1. CdHg3ZnTe5 (R3m): DFT (LDA) calculated energy gap between occupied and unoccupied states 0.000 eV
2. ZrSnS4 (Pmn21), bismuth incorporated on the tin sublattice (Bi_Sn), 1 out of 4: rev-vdW-DF2 substitution energy E_sub 0.86 eV
3. CaCuF5 (C2/c): DFT-r2SCAN (remark: not the ground state) unit cell dimension a 8.903 angstrom, b 6.404 angstrom, cell length c 7.473 angstrom, interaxial angle β in the conventional cell 114.9 degrees
4. CrRh8(100) slab (I4/mmm), 8.0 Å thick film: DFT-r2SCAN surface energy 2.65 J/m²